DFT results

A neutral Al-site vacancy (site 2 of 2) in GaAl₂As₃ [P3m1] (24-atom cell) was studied in PBEsol, where its calculated maximum gap around the Fermi energy equals 0.752 eV and its calculated HOMO-LUMO energy gap ΔE_HL equals 0.000 eV.